Formula & Space group & Functional & Result \\
\hline
MgZnGe & P4/nmm & r2SCAN meta-GGA & theoretical band gap 0.00 eV \\
Li$_2$MgGe$_3$ & #141 & r2SCAN meta-GGA & crystallographic density D$_x$ 4.20 g/cm3; energy above the convex hull of competing phases 118 meV atom⁻¹; cohesion energy 2.92 eV atom⁻¹; Fermi-level density of states 0.25 per eV per atom \\
In$_2$Pb$_4$Sn & #166 & DFT-LDA & formation energy from the elements 0.02 eV atom⁻¹ \\
TbNi2Sn & Fm-3m & r2SCAN meta-GGA & formation energy from the elements -0.45 eV atom⁻¹ \\